Calculated properties

| compound | symmetry | case | theory | remark | result |
|---|---|---|---|---|---|
| gas-phase reaction SbMe2(hmds) → SbMe2 + hmds | - | hmds: bis(trimethylsilyl)amido | a collision-limit estimate on r²SCAN-D4//PBE0-D3(BJ) | not checked against measurements | log₁₀ of the upper-bound high-pressure-limit rate coefficient in s⁻¹ at 200 °C -7.5; log₁₀ of the upper-bound high-pressure-limit rate coefficient in s⁻¹ at 300 °C -2.6; log₁₀ of the upper-bound high-pressure-limit rate coefficient in s⁻¹ at 400 °C 0.8 |
| pristine W(110) | - | reaction SiMe3Cl → SiC3H9* + Cl* (SiMe3Cl = chlorotrimethylsilane), 1.13 nm² surface unit cell | RPBE//r²SCAN+rVV10 | not checked against measurements | reaction energy to the adsorbed products relative to the separated reactants (annealed surface) -0.59 eV |
| aluminium | Fm-3m | bound vacancy–nitrogen pair, N in 4-fold Al coordination | DFT-r2SCAN | not checked against measurements; a site further from the vacancy may bind it more | E_b of interstitial N to the vacancy (no ZPE, E_b > 0 for attraction) 0.00 eV; ZPE-corrected binding energy of interstitial nitrogen to the vacancy (positive for attraction) 0.00 eV |
| amorphous InGaZnO4 | - | O atom (of a hydroxyl; neighbours Zn at 2.00 Å (which has 4 O), Zn at 2.15 Å (4 O), In at 2.18 Å (6 O); H at 0.979 Å; 0.98 Å from the defect) at interstitial H (charge +1; as a hydroxyl; nearest metals Zn at 2.5 Å, Zn at 2.5 Å, In at 2.6 Å, Zn at 2.7 Å and Ga at 3.1 Å) | DFT-r2SCAN | such values missed their lab check; a learned potential made the glass; includes a lasting rearrangement of the glass; the sign means little, as η is near 1 | ¹⁷O quadrupole coupling C_Q (eQV_zz/h) -5.49 MHz; η_Q 0.85 |
| IrO(chd) adsorbed on Ir(211) | - | chd: 1,3-cyclohexadiene | r²SCAN+rVV10//rev-vdW-DF2 | the same calculation in rev-vdW-DF2 missed its lab check | ΔE_f [Ir(s), CH4(g), H2O(g), H2(g) reference] 4.95 eV |
| Co + Zn system (two neutral atoms in free space) | - | head-on approach along the lowest potential curve found, at the stated c.m. energy | scalar-relativistic MP2 | not checked against measurements; less sure, as one determinant describes the pair poorly | r_min(E = 30 eV) 1.230 Å |
| gaseous AlF3(OMe2) | - | name: (dimethyl ether)trifluoroaluminium | binary-encounter-Bethe (BEB) theory on Hartree-Fock orbitals with an ωB97M-V threshold | not checked against measurements | total ionization cross section at an incident electron energy of 200 eV 9.81 Å²; total ionization cross section at an incident electron energy of 500 eV 6.27 Å²; total ionization cross section at an incident electron energy of 1000 eV 3.94 Å² |
| reaction Al(CH3CH(CH3)O)(C2H5)* → Al(CH3CH(CH3)O)* + C2H5* on Al-terminated γ-TiAl(110) | - | - | r²SCAN+rVV10//rev-vdW-DF2 | the same calculation in rev-vdW-DF2 missed its lab check; the slab's lower magnetic state isn't used; the top lies below the separated reactants or products | activation energy (E_a) relative to the adsorbed reactant state 0.90 eV |
| the aqueous equilibrium [Pd(H2O)4]²⁺ + C3H2O4²⁻ ⇌ [Pd(C3H2O4)(H2O)2] + 2 H2O | - | ligand, in any protonation state: malonate | LC-ωPBE-D3(BJ)/SMD//B3LYP-D4 with no outer waters | the same calculation in ωB97M-V/SMD missed its lab check; the method's mean absolute error on like measurements is 8.8 log units | log10 of the association constant at 25 °C 25.9 |
| interstitial Li atom in sp²-bonded a-BN | - | +1 charge state, average over supercells | HSE06 on r²SCAN geometries | not checked against measurements; the glass is a bond-switching model | activation barrier for moving 10 Å from the ground-state site 1.48 eV |
| F⁻ production by DEA to gas-phase SO2F with SO2 as the neutral fragment | - | - | PBE0-D3(BJ)//ωB97X-D3(BJ) | not checked against measurements | thermochemical threshold at 0 K -1.23 eV |
| wurtzite ZnO with germanium substituted on 4.17% of cation sites and a compensating cation-vacancy concentration of 4.17% of cation sites | - | zero stress, one Zn44Ge2O48 special quasirandom structure (SQS) | DFT (LDA) | not checked against measurements | k_t² 7.8 % |
| gas-phase dissociation TaEtCl4 → TaCl4 + C2H5 | - | - | B2GP-PLYP-D3(BJ)//ωB97X-D3(BJ) | not checked against measurements | BDE(0 K) 2.32 eV |
| moly disilicide | I4/mmm | freestanding 0.59-nm-thick (101)-oriented thin film, 6 atomic layers, Si termination top and bottom, bulk-truncated d_12(Si–Mo) = 0.99 Å | PBEsol on rescaled r²SCAN geometries | - | density of states at the Fermi level 0.479 states/(eV atom) |
| 2H-tungsten(IV) selenide | P63/mmc | H(i) center, atoms exchanged with reservoirs of the pure elements | r²SCAN+rVV10 with HSE06 band edges | not checked against measurements | E_form (E_F at midgap) 0.95 eV; lowest-formation-energy charge state at midgap 1 e |
| reaction N2* → 2 N* on Sc/Si-terminated ScSi(010) (axes c < a < b) | - | - | r²SCAN+rVV10//rev-vdW-DF2 | not checked against measurements | reaction energy at infinite separation of the adsorbed species -1.02 eV |
| α-cristobalite SiO2(101) surface with 4.9 single silanol groups per nm² | - | Zr atom (in C7H12NZr; bonded to H, N and 5 C, and to O of the surface) of the adsorbed product of the step O-Zr(C5H5)(NMe2)2* → O-ZrH(C5H5)(NMe2)* + MeN=CH2 (earlier: ZrCp(NMe2)3 binds at O-H and loses NMe2 as HNMe2), adsorbed at a surface density of 0.61 × 10¹⁴ per cm² | PBEsol ΔSCF on r²SCAN+rVV10 geometries | its lab check passed, but had no case like this; its calibration, in a metal, may not carry over; the product may have lower forms; less sure for a transition metal in a compound | Zr 3d5/2 binding energy (referenced to the vacuum level of the adsorbate-free surface, calibrated to one measured line) 186.34 eV |
| gas-phase reaction of IrH(CO)3 with H2 giving the oxidative-addition product IrH3(CO)3 | - | - | transition-state theory with Eckart tunneling on ωB97M-V//ωB97X-D3(BJ) | this method missed its lab check on rates; may be far slower at low pressure | decadic logarithm of the fraction of reactive collisions in the infinite-pressure limit at 100 °C -2.4; decadic logarithm of the fraction of reactive collisions in the infinite-pressure limit at 200 °C -2.3; decadic logarithm of the fraction of reactive collisions in the infinite-pressure limit at 300 °C -2.1; decadic logarithm of the fraction of reactive collisions in the infinite-pressure limit at 400 °C -2.0 |
| inward diffusion of C at the Al/Co-terminated CoAl(110) surface | - | 1.5 C atoms/nm², from its most stable site up to 2.15 Å deep to that 2.15 to 4.3 Å deep | r²SCAN+rVV10 on rescaled rev-vdW-DF2 geometries | not checked against measurements; the slab may have a lower magnetic state | zero-point-exclusive overall barrier height 2.62 eV |
| a-Si3N4 surface bearing 4.3 NH2 groups and 4.3 NH groups per nm² | - | dimethylbis(methylcyclopentadienyl)hafnium adsorbed on a full inhibitor layer of acetic acid (bound by AcOH + NH2* → C2H3O2* + NH3; 4.3 per nm²), less one molecule per cell,, 1.16 nm² surface unit cell | r²SCAN+rVV10 | crowded by its periodic images; one patch of a glass that a learned potential made; the slab has a lower form | d_min(H_molecule–O_inhibitor) 2.29 Å; Hf height of the precursor above the pristine layer's top heavy atom 1.8 Å; total Bader charge of the adsorbed molecule 0.02 e |
| wurtzite aluminium nitride | - | nearest-neighbor O(N)–Va(Al) pair, charge +1, spin 3/2, about Cs symmetry, nucleus: Al with 4 N at 1.87 to 1.89 Å, 1.89 Å from the atom with the most spin | r²SCAN on HSE06 geometries | a state with opposed spins is lower; the ground state is unsure; the isotropic part lacks core polarization | ²⁷Al isotropic hyperfine coupling constant -9.92 MHz; ²⁷Al anisotropic hyperfine constant b (A∥ = a + 2b) 0.28 MHz |
| wurtzite GaN with 16.7% Zn and 16.7% Hf on the cation sublattice | - | single-domain (0001) epitaxial film, 0% biaxial strain, alloy modeled by one Ga32Zn8Hf8N48 SQS | DFT-r2SCAN | the same calculation in r2SCAN+rVV10 missed its lab check | clamped-film piezoelectric coefficient d33,f along the film normal 5.36 pm/V |
| 8-formula-unit anatase TiO2 cell containing 1 substitutional La_Ti and 1 interstitial Li_i | - | fully optimized lattice, most stable atomic arrangement found | DFT (LDA) | the same calculation in r2SCAN+rVV10 missed its lab check; the rutile cell is partly reconstructed; these methods wrongly put other TiO2 phases below rutile | energy relative to rutile -57.8 meV per formula unit |
| interstitial H in non-crystalline Ga-Zn oxide of metal ratio Ga:Zn = 2:1 | - | 168-atom cell, configuration 3 | r²SCAN + transition-state theory | a learned potential made the glass; the activation energy is too high, to judge by measurements | base-10 logarithm of the defect diffusivity in cm²/s at 100 °C, Fermi energy at the conduction band edge, with trapping at charge -1 -18.5; base-10 logarithm of the defect diffusivity in cm²/s at 200 °C, Fermi energy at the conduction band edge, with trapping at charge -1 -14.9; base-10 logarithm of the defect diffusivity in cm²/s at 300 °C, Fermi energy at the conduction band edge, with trapping at charge -1 -12.6; base-10 logarithm of the defect diffusivity in cm²/s at 400 °C, Fermi energy at the conduction band edge, with trapping at charge -1 -11.0 |